Simulation summary

Formula, Symmetry, Case, Method, Remark, Result
PbZnS2, Pmn21, at 1 GPa, LDA, -, volume 22.8 Å³/atom
CuPt-ordered Ga2AsP, -, -, r²SCAN, -, volume 21.5 Å³/atom
Ti2PdAl8, P4/mmm, -, EAM (force field), doubtful: it relaxed to a cell whose proportions differ from the given one's by over 8%, bulk modulus 70 GPa
LaYPdZn, F-43m, -, SOGGA, -, elastic constant C44 23.32 GPa; Poisson's ratio (Hill average) 0.368; longitudinal speed of sound in a polycrystal 3.743 km/s; transverse speed of sound in a polycrystal 1.710 km/s; elastic Debye temperature 202.6 K